Rb₅LiO₂Te in P4/mmm was studied in r2SCAN+rVV10, where its electron band mass equals 0.44 m₀. RbTiVS4 in Cm was studied in r2SCAN, where its valence-band separation E_v1 − E_v2 within the VBM spin channel equals 0.02 eV. strontium cadmium bismuth hydride (SrCdBiH) in P4/nmm was studied in r2SCAN shifted to the HSE06 gap + SOC, where its n(E ⊥ c) at 589 nm equals 4.13 and its n (E ∥ c, λ = 589 nm) equals 4.28. Within r2SCAN+rVV10, thulium indium tin chloride (TmInSnCl₆) in P312 is found to have a valence-band hole effective mass within the ab plane of 1.3 m₀ and a hole eff. mass (c direction) of 3.7 m₀. Within r2SCAN, vanadium iridium phosphide (VIrP) in Pnma is found to have a volume of 13.5 Å³ per atom. calcium nickel phosphide (Ca₂Ni₃P₄) in P4̄m2 was studied in r2SCAN, where its ρλ along the worst axis equals 19.7 ×10⁻¹⁶ Ω m². Sr4GaNbO8 in P21/c was studied in r2SCAN, where its d_NN(Ga–O) equals 1.82 Å, its d_NN(Nb–O) equals 1.90 Å and its d_NN(Sr–O) equals 2.39 Å. Within r2SCAN+rVV10, C₂₈H₄₀NiO₂P₂ in P1̄ is found to have a shear modulus μ of 4.7 GPa, a modulus of elasticity in tension of 12.1 GPa, a Poisson's ratio ν of 0.29, a mass density of 1.33 g/cm^3, an inverse volume compressibility of 9.3 GPa and a universal elastic anisotropy (A_U) of 3.2.